SrPbTi2O6 in P4mm / HSE03 / calculated smallest valence-to-conduction band gap at the same k-point 3.512 eV
HfSnSSe3 in P3m1, -2% biaxial strain in the (0001) plane / r2SCAN+D3(BJ) / direction-averaged hole mass mh (harmonic mean) 0.279 m_0 / energy difference ΔE with respect to the unstrained lattice 9.919 meV atom⁻¹ / average of the two in-plane principal stresses (tension taken as positive) -3.248 GPa